* film of crystalline Ta₃Pb on amorphous ZrO₂: r²SCAN (remark: a learned potential made the glass) work function of the parted electrode 3.892 eV, unrelaxed work of separation 2.445 J/m²
* film of crystalline NbAlC₂ on amorphous Al₂O₃: r²SCAN (remark: a learned potential made the glass) work function of the parted electrode 4.318 eV, unrelaxed work of separation 2.808 J/m²
* crystalline TaTiC2 on amorphous Al2O3: r²SCAN (remark: a learned potential made the glass) work function of the parted electrode 3.566 eV, unrelaxed work of separation 1.284 J/m²
* film of crystalline Hf₃TaC₄ on amorphous Al₂O₃: r²SCAN (remark: a learned potential made the glass) work function of the parted electrode 3.447 eV, unrelaxed work of separation 1.427 J/m²
* film of Nb₃Ba on amorphous ZrO₂: r²SCAN (remark: a learned potential made the glass) work function of the parted electrode 2.493 eV, unrelaxed work of separation 2.564 J/m²
* film of crystalline Mo₃WC₄ on amorphous ZrO₂, with 4.5 O/nm² at the interface: r²SCAN (remark: a learned potential made the glass) work function of the parted electrode 5.523 eV
* film of crystalline TaVN₂ on amorphous HfO₂: r²SCAN (remark: a learned potential made the glass) work function of the parted electrode 2.979 eV, unrelaxed work of separation 2.445 J/m²
* film of crystalline Tl on amorphous Al₂O₃: r²SCAN (remark: a learned potential made the glass) work function of the parted electrode 3.533 eV, unrelaxed work of separation 0.295 J/m²
* film of largely disordered Zr₃Ti on amorphous ZrO₂, with 4.5 O/nm² at the interface: r²SCAN (remark: a learned potential made the glass) work function of the parted electrode 3.447 eV
* film of largely disordered Lu on amorphous Al₂O₃, with 7 O/nm² at the interface: r²SCAN (remark: a learned potential made the glass) work function of the parted electrode 3.223 eV
* crystalline Ir3Ru on amorphous Al2O3: r²SCAN (remark: a learned potential made the glass) work function of the parted electrode 5.356 eV, unrelaxed work of separation 1.414 J/m²
* film of Hf₃Y on amorphous HfSiO₄: r²SCAN (remark: a learned potential made the glass) work function of the parted electrode 2.863 eV, unrelaxed work of separation 3.382 J/m²
* film of largely disordered Al₃Ni on amorphous HfO₂, with 2 O/nm² at the interface: r²SCAN (remark: a learned potential made the glass) work function of the parted electrode 4.428 eV, unrelaxed work of separation 2.740 J/m²
* film of crystalline Ta on amorphous HfO₂, with 4.5 O/nm² at the interface: r²SCAN (remark: a learned potential made the glass) work function of the parted electrode 4.447 eV, unrelaxed work of separation 3.167 J/m²
* crystalline Ti3ZrC4 on amorphous HfO2 with 2 O/nm² between them: r²SCAN (remark: a learned potential made the glass) work function of the parted electrode 4.567 eV, unrelaxed work of separation 3.611 J/m²
* film of crystalline TiV on amorphous ZrO₂, with 2 O/nm² at the interface: r²SCAN (remark: a learned potential made the glass) work function of the parted electrode 4.079 eV, unrelaxed work of separation 4.173 J/m²
* largely disordered CdZn on amorphous HfO2 with 7 O/nm² between them: r²SCAN (remark: a learned potential made the glass) work function of the parted electrode 4.988 eV
* film of crystalline Pt on amorphous ZrO₂: r²SCAN (remark: a learned potential made the glass) work function of the parted electrode 5.743 eV, unrelaxed work of separation 1.398 J/m²
* film of Pb₃Ru on amorphous Al₂O₃: r²SCAN (remark: a learned potential made the glass) work function of the parted electrode 3.907 eV, unrelaxed work of separation 0.225 J/m²
* largely disordered Tl3Ru on amorphous Al2O3 with 7 O/nm² between them: r²SCAN (remark: a learned potential made the glass) work function of the parted electrode 4.150 eV
* film of crystalline Nb₃YN₄ on amorphous ZrO₂, with 7 O/nm² at the interface: r²SCAN (remark: a learned potential made the glass) work function of the parted electrode 4.603 eV
* film of crystalline Nb₃HfN₄ on amorphous HfO₂: r²SCAN (remark: a learned potential made the glass) work function of the parted electrode 2.885 eV, unrelaxed work of separation 2.432 J/m²
* film of Pt₃Zr on amorphous ZrO₂: r²SCAN (remark: a learned potential made the glass) work function of the parted electrode 4.321 eV, unrelaxed work of separation 2.246 J/m²
* film of crystalline Zr₃AlN₄ on amorphous HfO₂: r²SCAN (remark: a learned potential made the glass) work function of the parted electrode 4.619 eV, unrelaxed work of separation 2.123 J/m²
* film of crystalline AuTa on amorphous HfO₂, with 2 O/nm² at the interface: r²SCAN (remark: a learned potential made the glass) work function of the parted electrode 4.808 eV, unrelaxed work of separation 2.906 J/m²
* film of crystalline Ir₃Ta on amorphous HfO₂, with 2 O/nm² at the interface: r²SCAN (remark: a learned potential made the glass) work function of the parted electrode 5.186 eV, unrelaxed work of separation 2.935 J/m²
* film of largely disordered Lu on amorphous HfSiO₄, with 7 O/nm² at the interface: r²SCAN (remark: a learned potential made the glass) work function of the parted electrode 3.209 eV
* film of RuTa on amorphous HfSiO₄: r²SCAN (remark: a learned potential made the glass) work function of the parted electrode 4.089 eV, unrelaxed work of separation 1.857 J/m²
* film of largely disordered HfNi on amorphous HfO₂: r²SCAN (remark: a learned potential made the glass) work function of the parted electrode 3.510 eV, unrelaxed work of separation 4.393 J/m²
* film of AlW on amorphous HfO₂: r²SCAN (remark: a learned potential made the glass) work function of the parted electrode 4.274 eV, unrelaxed work of separation 2.199 J/m²
* film of largely disordered Hf₃Pt on amorphous HfO₂, with 7 O/nm² at the interface: r²SCAN (remark: a learned potential made the glass) work function of the parted electrode 3.846 eV
* film of largely disordered Ti₃Ni on amorphous ZrO₂, with 2 O/nm² at the interface: r²SCAN (remark: a learned potential made the glass) work function of the parted electrode 3.671 eV, unrelaxed work of separation 3.861 J/m²